Computed values

optB88-vdW run on SnBiSbTe4, two-dimensional (2D) nanosheet, 180°-twisted bilayer, Te-on-Bi stacking finished: computed lowest direct band-gap energy E_dir = 0.521 eV
rSCAN run on MnBi2Te4, two-dimensional (2D) nanosheet, 180°-twisted bilayer, Te-on-Bi stacking finished: net magnetic moment μ = 0.71 μB/atom